HSE06 + spin-orbit coupling gives holes in AgBi$_2$S$_3$Cl in #11 a Seebeck coefficient α for a doping density of 1e+18/cm³ at 900 K of 730 μV/K, a Seebeck coefficient α for a doping density of 1e+19/cm³ at 900 K of 556 μV/K, a Seebeck coefficient α for a doping density of 1e+20/cm³ at 900 K of 358 μV/K and a Seebeck coefficient α for a doping density of 1e+21/cm³ at 900 K of 160 μV/K.